DFT results

Q: What does HSE06 give for orthorhombic Ba$_2$Ge$_3$Sn (Pmm2)?
A: The density of states within about 0.2 eV of the Fermi level is 0.406 states/eV per atom.

Q: What does OFR2 give for hexagonal Nb$_4$AuC$_2$S (P$\bar{6}$m2)?
A: The density of states within about 0.2 eV of the Fermi level is 0.379 states/eV per atom.